compound & symmetry & system & functional & workfunction [eV] \\
\hline
CsCuF3 (100) surface & I4/mcm, No. 140 & 9.7 Å thick & rev-vdW-DF2 & 5.67 \\
BaMgZnGa2 (100) surface & I-4m2, No. 119 & 6.8 Å thick & GGA-PBEsol & 3.24 \\